Simulation summary

| formula | space group | lab value | method | result |
|---|---|---|---|---|
| tetragonal Mn2Rh4AlSi | P4/mmm, tetragonal | - | PBEsol | D_calc 9.149 g/cc; nearest-neighbor distance averaged over all atoms 2.560 Å; average distance d_avg from Al to the 8 nearest atoms 2.593 Å; average distance d_avg from Si to the 8 nearest atoms 2.550 Å |
| monoclinic Li2H6S3O | Cm, monoclinic | - | HSE06+D3 | D_calc 1.317 g/cc; nearest-neighbor distance averaged over all atoms 1.380 Å; cell length a 8.591 Å; unit-cell edge length b 9.754 Å; c-axis lattice parameter 4.160 Å; lattice parameter β (conventional cell) 107.1 ° |
| Sc2SiGe | Pm | - | r²SCAN | D_calc 4.255 g/cc; nearest-neighbor distance averaged over all atoms 2.640 Å; average distance d_avg from Si to the 2 nearest atoms 2.515 Å; average distance d_avg from Ge to the 2 nearest atoms 2.515 Å |
| trigonal Mg8TaNb3O18 | P3, trigonal | - | HSE06 | D_calc 4.868 g/cc; nearest-neighbor distance averaged over all atoms 1.956 Å; cell length a 5.149 Å; c-axis lattice parameter 13.99 Å; average distance d_avg from Ta to the 6 nearest atoms 2.002 Å; average distance d_avg from Nb to the 6 nearest atoms 2.001 Å |
| tetragonal Zn2SnGeP4 | I-4, tetragonal | - | PBEsol | D_calc 4.405 g/cc; nearest-neighbor distance averaged over all atoms 2.368 Å; cell length a 5.526 Å; c-axis lattice parameter 11.01 Å; average distance d_avg from Zn to the 4 nearest atoms 2.357 Å |
| tetragonal NiPtSi4 | P4/mmm, tetragonal | - | r²SCAN | D_calc 6.977 g/cc; nearest-neighbor distance averaged over all atoms 2.381 Å; average distance d_avg from Ni to the 8 nearest atoms 2.361 Å; average distance d_avg from Pt to the 8 nearest atoms 2.479 Å |
| Mg2Hg2PbGe3As8 | C2 | - | r²SCAN | D_calc 5.855 g/cc; nearest-neighbor distance averaged over all atoms 2.503 Å; cell length a 8.519 Å; unit-cell edge length b 11.52 Å; c-axis lattice parameter 8.523 Å; lattice parameter β (conventional cell) 90.03 ° |
| monoclinic Ag8In2Ga | C2/m, monoclinic | - | r²SCAN | D_calc 9.747 g/cc; nearest-neighbor distance averaged over all atoms 2.887 Å; cell length a 9.382 Å; unit-cell edge length b 4.066 Å; c-axis lattice parameter 10.78 Å; lattice parameter β (conventional cell) 105.6 ° |
| monoclinic Sn3SiGe2N8 | Cm, monoclinic | - | HSE06 | D_calc 6.827 g/cc; nearest-neighbor distance averaged over all atoms 1.953 Å; cell length a 10.43 Å; unit-cell edge length b 6.085 Å; c-axis lattice parameter 6.019 Å; lattice parameter β (conventional cell) 125.2 ° |
| SnSi3As4S4 | P1 | - | HSE06+D3 | D_calc 3.466 g/cc; nearest-neighbor distance averaged over all atoms 2.256 Å; cell length a 6.422 Å; unit-cell edge length b 7.166 Å; c-axis lattice parameter 7.533 Å; average distance d_avg from Si to the 4 nearest atoms 2.275 Å |
| Cs2NaLiGe2F12 | C2 | - | r²SCAN | D_calc 3.495 g/cc; nearest-neighbor distance averaged over all atoms 1.974 Å; cell length a 13.76 Å; unit-cell edge length b 9.384 Å; c-axis lattice parameter 5.322 Å; lattice parameter β (conventional cell) 112.3 ° |
| monoclinic KO3I | P21/m, monoclinic | density = 3.89 g/cm³ (monoclinic) | PBEsol | D_calc 3.764 g/cc; cell length a 4.306 Å; unit-cell edge length b 6.375 Å; lattice parameter β (conventional cell) 106.9 ° |
| monoclinic InGa3TeSe2S | Pm, monoclinic | - | r2SCAN+D3(BJ) | D_calc 4.961 g/cc; nearest-neighbor distance averaged over all atoms 2.470 Å; cell length a 6.641 Å; unit-cell edge length b 3.846 Å; c-axis lattice parameter 8.722 Å; lattice parameter β (conventional cell) 105.4 ° |
| Sb7As | Fmm2 | - | r2SCAN+D3(BJ) | D_calc 6.569 g/cc; nearest-neighbor distance averaged over all atoms 2.808 Å; cell length a 8.426 Å; unit-cell edge length b 12.19 Å; c-axis lattice parameter 9.126 Å; average distance d_avg from Sb to the 6 nearest atoms 3.106 Å |
| monoclinic ScCr2W3 | Cm, monoclinic | - | r²SCAN | D_calc 12.91 g/cc; nearest-neighbor distance averaged over all atoms 2.606 Å; cell length a 10.00 Å; unit-cell edge length b 3.066 Å; c-axis lattice parameter 6.185 Å; lattice parameter β (conventional cell) 108.2 ° |
| CoPtNi3Cu2Al7 | Amm2 | - | PBEsol | D_calc 7.138 g/cc; nearest-neighbor distance averaged over all atoms 2.486 Å; cell length a 2.939 Å; unit-cell edge length b 4.103 Å; c-axis lattice parameter 28.79 Å; average distance d_avg from Co to the 8 nearest atoms 2.479 Å |